Computed values

compound	symmetry	case	functional	remark	result
Pt2Si	P31m	Rh substituting for Pt (11-fold site), 1 in 18	SOGGA	-	average DOS within approximately ±0.4 eV of the Fermi level 0.273 states/eV per atom
tetragonal FeTi<sub>2</sub>Si<sub>2</sub>	#127	(1 0 0)-oriented surface, 12.0 Å thick film	r²SCAN+rVV10	doubtful	magnetic moment 0.32 Bohr magnetons per atom
rhombohedral Mo<sub>2</sub>CoNiSi<sub>2</sub>	#160	(11-20)-oriented surface, 3.9 Å thick film	DFT (LDA)	-	average DOS within approximately ±0.2 eV of the Fermi level 0.887 states/eV per atom
orthorhombic NbMoPt<sub>2</sub>Al<sub>4</sub>	#25	neutral Mo vacancy, 32-atom supercell, elemental reference states	DFT-r2SCAN	-	ΔE<sub>f</sub> -0.44 eV
Rb2PdI2Br4	I4/mmm	Se replacing Br, 1 in every 16 substituted	DFT-PBEsol	doubtful	energy of substitution 1.11 eV
LaPt3Sb	I4mm	neutral Pt vacancy (9-fold site), 25-atom cell, from the pure elements	DFT-PBEsol	-	ΔE<sub>f</sub> 1.76 eV
Mo4As5P	Cm	-	DFT-r2SCAN	-	enthalpy of formation -0.35 eV per atom
triclinic barium bismuth oxyborate	#2	neutral O vacancy (site 1 of 3), 28-atom supercell, elemental reference states	rSCAN	doubtful: it includes the strain energy of another functional's geometry	ΔE<sub>f</sub> 5.88 eV